compound	symmetry	method	density of states at the Fermi energy [per eV per atom]
NbVB4	Immm	r2SCAN	0.28
Mg3CrH7	Cmcm	r2SCAN	0.052